Calculated properties

At the LDA level, polar o-HfO2 with 6.25% of the cations replaced by La and 1.56% of the O sites left vacant as compensation ((111) film, +2% epitaxial strain, one Hf30La2O63 SQS supercell) (remark: not checked against measurements) shows a mean static k value at fixed strain of 25.1, a static relative permittivity ε_r along the film normal at constant strain of 23.8, a mean optical dielectric constant of 5.12, a long-axis (a) static dielectric constant, strain-clamped of 21.5, a static dielectric tensor component ε_22 at constant strain of 26.4 and a polar-axis (c) static dielectric constant, strain-clamped of 27.3.
According to GGA-PBEsol, anatase TiO2:Bi (2 Bi replacing Ti, 1 O vacancy, 12-formula-unit cell) (most stable configuration found, cell and ions fully relaxed, P1 symmetry, ideal anatase axes (a ≤ b), single-domain response at fixed strain, T = 0 K) (remark: the same calculation in r2SCAN+rVV10 missed its lab check; the anatase cell is partly reconstructed) has a mean static relative permittivity of 28.3, a zero-frequency relative permittivity along a of 29.6, a static permittivity in the b direction of 29.7 and a static permittivity ε_c of 25.5.
At the r2SCAN+rVV10 level, Nd-substituted m-phase HfO2 (P21/c) with a Nd cation fraction of 18.8% and a compensating O-vacancy fraction of 4.69% (zero stress, one Hf26Nd6O61 special quasirandom structure (SQS)) shows a mean static k value at fixed strain of 18.5, a smallest principal component of the clamped static dielectric tensor of 16.3, a second-largest principal static permittivity at constant strain of 18.6 and a largest eigenvalue of the static dielectric tensor at fixed strain of 20.6.
At the HSE level, Sc- and Ta-codoped o-ZrO2 (Pca2₁), Sc at 6.25% and Ta at 6.25% of the cation sublattice (zero stress, one Zr28Sc2Ta2O64 special quasirandom structure (SQS)) shows a mean static k value at fixed strain of 25.0, a long-axis (a) static dielectric constant, strain-clamped of 21.1, a static dielectric tensor component ε_22 at constant strain of 27.1 and a polar-axis (c) static dielectric constant, strain-clamped of 26.7.
According to LDA, Er-substituted m-phase ZrO2 (P21/c) with an Er cation fraction of 6.25% and a compensating O-vacancy fraction of 1.56% (coherent with the (001) plane of the polar phase at +2% biaxial strain, in its own most stable orientation, one SQS supercell (Zr30Er2O63)) (remark: not checked against measurements) has a mean static k value at fixed strain of 18.9, an ε_zz(0) at fixed strain, z along the film normal, long and twofold axes perpendicular to z of 21.2, a mean optical dielectric constant of 5.17, a smallest principal component of the clamped static dielectric tensor of 16.3, a second-largest principal static permittivity at constant strain of 19.1 and a largest eigenvalue of the static dielectric tensor at fixed strain of 21.2.
According to r²SCAN, La-substituted m-phase Hf0.5Zr0.5O2 (P21/c) with a La cation fraction of 6.25% and a compensating O-vacancy fraction of 1.56% (coherent with the (001) plane of the polar phase at -1% biaxial strain, in its own most stable orientation, one SQS supercell (Hf15Zr15La2O63)) (remark: not checked against measurements) has a mean static k value at fixed strain of 19.2, a static ε_zz at fixed strain, z along the film normal, the long axis along z and the twofold axis normal to z of 16.6, a mean optical dielectric constant of 4.71, a smallest principal component of the clamped static dielectric tensor of 16.2, a second-largest principal static permittivity at constant strain of 20.4 and a largest eigenvalue of the static dielectric tensor at fixed strain of 20.9.
At the GGA-PBEsol level, monoclinic (P21/c) ZrO2 with In on 3.12% of the cation sites and Ta on 3.12% of the cation sites (stress-free, one quasi-random Zr30InTaO64 cell) shows a mean static k value at fixed strain of 20.8, a smallest principal component of the clamped static dielectric tensor of 17.0, a second-largest principal static permittivity at constant strain of 21.7 and a largest eigenvalue of the static dielectric tensor at fixed strain of 23.7.
At the LDA level, La,Gd-codoped m-Hf0.5Zr0.5O2 (P21/c), 3.12% La and 3.12% Gd per cation site, compensating V_O on 1.56% of O sites (zero stress, one Hf15Zr15LaGdO63 special quasirandom structure (SQS)) shows a mean static k value at fixed strain of 18.8, a smallest principal component of the clamped static dielectric tensor of 15.7, a second-largest principal static permittivity at constant strain of 19.7 and a largest eigenvalue of the static dielectric tensor at fixed strain of 21.0.
At the r²SCAN level, monoclinic (P21/c) ZrO2 with La on 6.25% of the cation sites, Ge on 3.12% of the cation sites and compensating vacancies on 1.56% of the O sites (stress-free, one quasi-random Zr29La2GeO63 cell) shows a mean static k value at fixed strain of 21.8, a smallest principal component of the clamped static dielectric tensor of 18.2, a second-largest principal static permittivity at constant strain of 22.0 and a largest eigenvalue of the static dielectric tensor at fixed strain of 25.3.
At the LDA level, Al-substituted m-phase HfO2 (P21/c) with an Al cation fraction of 6.25% and a compensating O-vacancy fraction of 1.56% (coherent with the (111) plane of the polar phase at +2% biaxial strain, in its own most stable orientation, one SQS supercell (Hf30Al2O63)) (remark: not checked against measurements) shows a mean static k value at fixed strain of 18.6, a static permittivity normal to the film at fixed strain, with its long axis at about 55° to the film's normal, its twofold axis at about 55° to the film's normal and the normal within its obtuse angle of 18.5, a mean optical dielectric constant of 5.03, a smallest principal component of the clamped static dielectric tensor of 15.6, a second-largest principal static permittivity at constant strain of 19.1 and a largest eigenvalue of the static dielectric tensor at fixed strain of 21.0.
According to r2SCAN+rVV10, Ca- and Nb-codoped o-ZrO2 (Pca2₁), Ca at 3.12% and Nb at 6.25% of the cation sublattice (zero stress, one Zr29Nb2CaO64 special quasirandom structure (SQS)) has a mean static k value at fixed strain of 25.9, a long-axis (a) static dielectric constant, strain-clamped of 22.2, a static dielectric tensor component ε_22 at constant strain of 28.2 and a polar-axis (c) static dielectric constant, strain-clamped of 27.4.
According to r²SCAN, monoclinic (P21/c) HfO2 with Si on 3.12% of the cation sites and uncompensated vacancies on 1.56% of the O sites (stress-free, one quasi-random Hf31SiO63 cell) (remark: not checked against measurements) has a mean static k value at fixed strain of 17.8, a mean optical dielectric constant of 4.64, a smallest principal component of the clamped static dielectric tensor of 14.6, a second-largest principal static permittivity at constant strain of 18.0 and a largest eigenvalue of the static dielectric tensor at fixed strain of 20.9.
At the HSE level, Ce-doped m-ZrO2 (P21/c), 12.5 cat% Ce (zero stress, one Zr28Ce4O64 special quasirandom structure (SQS)) shows a mean static k value at fixed strain of 20.8, a smallest principal component of the clamped static dielectric tensor of 18.1, a second-largest principal static permittivity at constant strain of 21.3 and a largest eigenvalue of the static dielectric tensor at fixed strain of 23.1.
According to r2SCAN+rVV10 with PBEsol's Born charges and ε∞, rutile TiO2 with 2 Al_Ti and 1 V_O per 8-f.u. cell (min-energy config. found, (101) film, +1% biaxial strain, SG P1, ideal rutile axes, monodomain, 0 K, const. strain) (remark: this method missed its lab check; undoped rutile TiO2 comes out much too soft) has a mean static relative permittivity of 43.1, a zero-frequency dielectric constant for E ⊥ film plane of 60.4, a zero-frequency relative permittivity along a of 28.2, a static permittivity in the b direction of 28.7 and a static permittivity ε_c of 72.5.
According to LDA, the monoclinic P21/c phase of ZrO2 with 3.12% of the O atoms removed for charge compensation and 6.25% of the cations replaced by Sr, layer by layer, in adjacent cation planes normal to the b axis of the ferroelectric phase (no external stress, supercell composition Zr30Sr2O62) has a mean static k value at fixed strain of 19.5, a smallest principal component of the clamped static dielectric tensor of 16.2, a second-largest principal static permittivity at constant strain of 20.6 and a largest eigenvalue of the static dielectric tensor at fixed strain of 21.6.
At the GGA-PBEsol level, barium and molybdenum co-doped tetragonal-phase ZrO2 (P42/nmc), at 6.25% and 6.25% of cation sites, respectively (zero stress, one Zr28Ba2Mo2O64 special quasirandom structure (SQS)) (remark: the same calculation in r2SCAN+rVV10 missed its lab check; the tetragonal cell is distorted, and is tetragonal only on average) shows a mean static k value at fixed strain of 47.3, a smallest principal component of the clamped static dielectric tensor of 26.1, a second-largest principal static permittivity at constant strain of 43.7 and a largest eigenvalue of the static dielectric tensor at fixed strain of 72.1.
At the r2SCAN+rVV10 with PBEsol's Born charges and ε∞ level, perovskite-phase SrTiO3 ((001) film at +2% biaxial strain, space group Ima2, pseudocubic axes a ≤ b, single domain at 0 K and fixed strain) (remark: this method missed its lab check; the cell is polar, so this may be a frozen ferroelectric's response; omits the quantum motion that keeps real SrTiO3 non-polar) shows a mean static relative permittivity of 77.0, a zero-frequency dielectric constant for E ⊥ film plane of 96.6, a zero-frequency relative permittivity along a of 67.2, a static permittivity in the b direction of 67.2 and a static permittivity ε_c of 96.6.
At the GGA-PBEsol level, polar o-ZrO2 with 12.5% of the cations replaced by Nd and 3.12% of the O sites left vacant as compensation (zero stress, one Zr28Nd4O62 special quasirandom structure (SQS)) (remark: the polar phase is strongly distorted) shows a mean static k value at fixed strain of 32.6, a long-axis (a) static dielectric constant, strain-clamped of 24.5, a static dielectric tensor component ε_22 at constant strain of 33.0 and a polar-axis (c) static dielectric constant, strain-clamped of 40.2.
According to HSE, Si-doped m-Hf0.5Zr0.5O2 (P21/c), 9.38 cat% Si (zero stress, one Zr15Hf14Si3O64 special quasirandom structure (SQS)) (remark: the monoclinic phase is strongly distorted) has a mean static k value at fixed strain of 18.8, a smallest principal component of the clamped static dielectric tensor of 16.3, a second-largest principal static permittivity at constant strain of 18.8 and a largest eigenvalue of the static dielectric tensor at fixed strain of 21.5.
According to GGA-PBEsol, germanium-doped Hf0.5Zr0.5O2 in the polar Pca2_1 phase, Ge on 6.25% of cation sites ((111) film, -2% epitaxial strain, one Hf15Zr15Ge2O64 SQS supercell) (remark: not checked against measurements) has a mean static k value at fixed strain of 25.3, a static relative permittivity ε_r along the film normal at constant strain of 28.4, a mean optical dielectric constant of 5.29, a long-axis (a) static dielectric constant, strain-clamped of 20.1, a static dielectric tensor component ε_22 at constant strain of 26.7 and a polar-axis (c) static dielectric constant, strain-clamped of 29.1.
According to r2SCAN+rVV10, tetragonal (P42/nmc) ZrO2 with Si on 6.25% of the cation sites (clamped to the polar phase's (001) plane at +1% biaxial strain, in its own lowest orientation, one quasi-random Zr30Si2O64 cell) (remark: this method missed its lab check; the tetragonal cell is distorted, and is tetragonal only on average) has a mean static k value at fixed strain of 37.1, a static relative permittivity perpendicular to the film plane, strain held fixed, 4-fold axis lying in the plane of 44.9, a smallest principal component of the clamped static dielectric tensor of 19.7, a second-largest principal static permittivity at constant strain of 31.8 and a largest eigenvalue of the static dielectric tensor at fixed strain of 59.9.
According to r2SCAN+rVV10, monoclinic (P21/c) HfO2 with Ce on 12.5% of the cation sites (clamped to the polar phase's (001) plane at 0% biaxial strain, in its own lowest orientation, one quasi-random Hf28Ce4O64 cell) (remark: not checked against measurements) has a mean static k value at fixed strain of 19.1, a static ε_zz at fixed strain, z along the film normal, the long axis along z and the twofold axis normal to z of 16.6, a mean optical dielectric constant of 4.87, a smallest principal component of the clamped static dielectric tensor of 16.2, a second-largest principal static permittivity at constant strain of 20.2 and a largest eigenvalue of the static dielectric tensor at fixed strain of 21.0.
According to GGA-PBEsol, rutile TiO2 with 1 Mg_Ti and 1 V_O per 8-f.u. cell (single-domain (110) film at 0 K, biaxial strain of +2%, lowest-energy atomic arrangement found, space group P1, ideal rutile basis with a ≤ b, constant-strain values) (remark: the same calculation in r2SCAN+rVV10 missed its lab check; for one orientation of the dopants; the cell is polar, so this may be a frozen ferroelectric's response; undoped rutile TiO2 comes out much too soft) has a mean static relative permittivity of 112, a zero-frequency dielectric constant for E ⊥ film plane of 50.3, a zero-frequency relative permittivity along a of 51.3, a static permittivity in the b direction of 56.8 and a static permittivity ε_c of 229.
According to GGA-PBEsol, a (111)-oriented SrTiO3/LaAlO3 perovskite superlattice (repeat unit of 1 + 1 cation layers, cell fully relaxed in I-4, pseudocubic a, b, c from shortest to longest, fixed-cell monodomain response at 0 K) (remark: the same calculation in r2SCAN+rVV10 missed its lab check; a very soft mode makes the permittivity uncertain normal to the layers; its symmetry isn't settled; omits the quantum motion that keeps real SrTiO3 non-polar) has a mean static relative permittivity of 73.4, a zero-frequency relative permittivity along the layer normal of 73.6, a zero-frequency relative permittivity along a of 94.0, a static permittivity in the b direction of 94.0 and a static permittivity ε_c of 32.1.